Calculated properties

| Compound | Space group | System | Method | Result |
|---|---|---|---|---|
| lead tin bromide Pb2SnBr6 | R-3m, rhombohedral | P = 2 GPa | RS-DDH | theoretical smallest direct gap 3.176 eV |
| scandium indium sulfide ScInS2 | P6_3/mmc, hexagonal | - | HSE06 | theoretical smallest direct gap 2.204 eV; hole mass (harmonic mean over directions) 0.290 m_e |
| HfZr2TiO8 | I-42m | - | HSEsol | theoretical smallest direct gap 5.342 eV |
| yttrium copper zirconium sulfide Y3CuZrS7 | P6_3mc, hexagonal | - | GGA-PBEsol | theoretical smallest direct gap 1.591 eV |
| magnesium aluminum oxide Mg3Al2O6 | R3m, rhombohedral | same cell size and shape as Mg3Ga2O6 | DSH | theoretical smallest direct gap 6.959 eV |
| Zn2Be3SeTe4 | R3m, rhombohedral | ε = -2.25% along [11-20], all other strain components zero | r²SCAN | theoretical smallest direct gap 1.598 eV |
| Al3Ga2As5 | R3m | - | HSE06 | theoretical smallest direct gap 1.898 eV |
| cadmium zinc selenide CdZn2Se3 | P3m1, trigonal | - | GGA-PBEsol | theoretical smallest direct gap 0.732 eV |